When Co2Ru2NbZr (Imm2, #44) is calculated with r²SCAN, the mass density is 9.688 g/cm³, the average nearest-neighbour interatomic distance is 2.592 Å, the length of lattice vector a is 4.877 Å, the b-axis lattice constant is 5.033 Å, the unit-cell parameter c is 7.042 Å and the mean distance between the zirconium site and the 16 closest atoms is 2.942 Å.
We ran r²SCAN on HfHgCuAgS4 (I-4, #82) and found that its mass density is 6.199 g/cm³, its average nearest-neighbour interatomic distance is 2.379 Å, its length of lattice vector a is 5.736 Å, its unit-cell parameter c is 11.05 Å and its mean distance between the hafnium site and the 4 closest atoms is 2.402 Å.
When RbCoO2 (P63/mmc) is calculated with PBEsol, the mass density is 6.242 g/cm³, the average nearest-neighbour interatomic distance is 2.148 Å, the length of lattice vector a is 3.026 Å, the unit-cell parameter c is 11.83 Å and the mean distance between the rubidium site and the 6 closest atoms is 2.704 Å. In experiments on RbCoO2 (orthorhombic, Pbca), the density is 4.46 g/cm³ (powder, directly measured, not X-ray density).
We ran PBEsol on ordered GeS0.25Se0.75 (P4/mmm, #123) and found that its mass density is 5.552 g/cm³, its average nearest-neighbour interatomic distance is 2.721 Å, its length of lattice vector a is 3.899 Å, its unit-cell parameter c is 11.01 Å and its mean distance between the germanium site and the 6 closest atoms is 2.756 Å.
We ran r²SCAN on ordered Ca2AsCl0.5I0.5 (R3m, #160) (R3m ordered phase, 20% dissimilar pairs) and found that its mass density is 3.314 g/cm³ and its average nearest-neighbour interatomic distance is 2.955 Å.
We ran HSE06 on PbGe3Te4 (Cm, #8) and found that its mass density is 6.568 g/cm³ and its average nearest-neighbour interatomic distance is 2.853 Å.
When NiCl2 (P2_1/c, #14) is calculated with r2SCAN+rVV10, the mass density is 3.593 g/cm³, the average nearest-neighbour interatomic distance is 2.186 Å, the length of lattice vector a is 5.302 Å, the b-axis lattice constant is 3.850 Å, the unit-cell parameter c is 5.947 Å and the β angle of the conventional unit cell is 99.34 °. Experimentally, NiCl2 (hexagonal, R-3m) has a density of 3.51 g/cm³.
We ran r2SCAN+D3(BJ) on Sn3Hf2S10 (C2/m, #12) and found that its mass density is 5.007 g/cm³, its average nearest-neighbour interatomic distance is 2.546 Å, its length of lattice vector a is 13.38 Å, its b-axis lattice constant is 3.636 Å, its unit-cell parameter c is 14.11 Å and its β angle of the conventional unit cell is 92.56 °.
When AgScTe2 (P3m1, #156) is calculated with HSE06, the mass density is 5.775 g/cm³, the average nearest-neighbour interatomic distance is 2.808 Å, the length of lattice vector a is 4.256 Å, the unit-cell parameter c is 7.480 Å and the first-shell ⟨d⟩ at the Te site is 2.905 Å.
When Hf4TaSe8Te2 (P3m1) is calculated with r2SCAN+rVV10, the mass density is 7.688 g/cm³, the average nearest-neighbour interatomic distance is 2.680 Å, the length of lattice vector a is 3.740 Å, the unit-cell parameter c is 31.77 Å and the mean distance between the tantalum site and the 6 closest atoms is 2.645 Å.
When NbYO4 (I4_1/amd, #141) is calculated with r²SCAN, the mass density is 4.669 g/cm³, the average nearest-neighbour interatomic distance is 1.916 Å, the length of lattice vector a is 7.244 Å, the unit-cell parameter c is 6.664 Å and the mean distance between the niobium site and the 4 closest atoms is 1.843 Å. When NbYO4 (β-fergusonite, C2/c) is measured, the density is 5.57 g/cm³ (calculated from cell).
When Sn2GeCuSe4 (Pm, #6) is calculated with r2SCAN+rVV10, the mass density is 5.832 g/cm³, the average nearest-neighbour interatomic distance is 2.533 Å, the length of lattice vector a is 4.625 Å, the b-axis lattice constant is 3.960 Å, the unit-cell parameter c is 10.85 Å and the β angle of the conventional unit cell is 98.97 °.
We ran r²SCAN on MgPdPtGe2 (I-4m2) and found that its mass density is 8.726 g/cm³, its average nearest-neighbour interatomic distance is 2.592 Å, its length of lattice vector a is 4.292 Å, its unit-cell parameter c is 9.734 Å and its mean distance between the magnesium site and the 16 closest atoms is 3.252 Å.
We ran r²SCAN on Ga3AgAs2Te2 (P-4m2, #115) and found that its mass density is 5.652 g/cm³, its average nearest-neighbour interatomic distance is 2.554 Å, its length of lattice vector a is 4.140 Å, its unit-cell parameter c is 12.38 Å and its mean distance between the gallium site and the 4 closest atoms is 2.532 Å.
When Ga6Ti5ScLa3 (F222, #22) is calculated with PBEsol, the mass density is 5.899 g/cm³, the average nearest-neighbour interatomic distance is 2.743 Å, the length of lattice vector a is 5.906 Å, the b-axis lattice constant is 12.09 Å, the unit-cell parameter c is 17.66 Å and the mean distance between the titanium site and the 8 closest atoms is 2.822 Å.
We ran r²SCAN on HgCo2RhSc4 (R-3m, #166) and found that its mass density is 7.087 g/cm³, its average nearest-neighbour interatomic distance is 2.733 Å, its length of lattice vector a is 4.635 Å, its unit-cell parameter c is 22.72 Å and its mean distance between the mercury site and the 8 closest atoms is 2.908 Å.